Simulation summary

## monoclinic cadmium zinc tungsten oxide (CdZnW2O8) in P2, no. 3
CHGNet 0.3.0 (machine-learned potential) results
incompressibility: 110 GPa